DFT results

## TiC [Fm-3m], Bi on Ti's site, rich limits set by the pure elements or spontaneous vacancies, ignoring other compounds
optB86b-vdW on r²SCAN geometries results
remark: not checked against measurements
solution energy of Bi under Ti-rich conditions, relative to bulk Bi: 8.52 eV
solution energy of Bi under C-rich conditions, relative to bulk Bi: 7.66 eV

## cubic CoAl [Pm-3m], P bound to the Co vacancy, P next to 8 Al and 6 Co, including the vacancy's formation, P taken from P2 gas, removed Co referred to the pure element
PBEsol on rescaled r²SCAN geometries results
remark: not checked against measurements; run without spin, though r2SCAN would give the crystal moments
heat of solution without zero-point correction: 1.21 eV
ZPE-corrected solution energy (ZPE from r2SCAN): 1.23 eV

## interstitial Ir in amorphous Na2Si2O5, charge +2, Fermi level at mid-gap, mean over cells' lowest sites
DD-PBE0 on r²SCAN geometries results
remark: not checked against measurements; a learned potential made the glass; an electronic state is unsure
solution energy relative to a free iridium atom: -4.30 eV

## hexagonal Ta5N6 [P6_3/mcm], gallium interstitial defect (Ga_i)
optB86b-vdW on r²SCAN geometries results
remark: not checked against measurements
solution energy of Ga relative to bulk Ga: 3.00 eV